DFT results

1. KLiMgSiTe4 in I-4: HSE06 hybrid DFT formation energy from the elements -0.79 eV/atom
2. W3Ge in P4/nmm, treated as non-magnetic: r2SCAN meta-GGA formation energy from the elements 0.06 eV/atom
3. NiPdAl2 in P4/mmm: r2SCAN meta-GGA formation energy from the elements -0.77 eV/atom
4. Cd3SF4 in R-3m: r2SCAN+rVV10 formation energy from the elements -2.08 eV/atom
5. CsSrRu4As4 in P4/nmm: r2SCAN meta-GGA formation energy from the elements -0.63 eV/atom
6. Y3Si2As in Pmmn: r2SCAN meta-GGA formation energy from the elements -1.18 eV/atom
7. Li6Pb2O7 in P-1: r2SCAN meta-GGA formation energy from the elements -1.66 eV/atom
8. SrTh3CN3 in Pm-3m: HSEsol formation energy from the elements -1.20 eV/atom
9. Mn4AuB4 in Immm: DFT (PBEsol) formation energy from the elements -0.35 eV/atom
10. Mg3NiTi4N8 in P-4m2: r2SCAN meta-GGA formation energy from the elements -1.38 eV/atom
11. W2TeSe3 in P-6m2: r2SCAN+rVV10 formation energy from the elements -0.45 eV/atom
12. Rb4Bi2Si2O7(CO3)2 in R-3: r2SCAN+rVV10 formation energy from the elements -2.10 eV/atom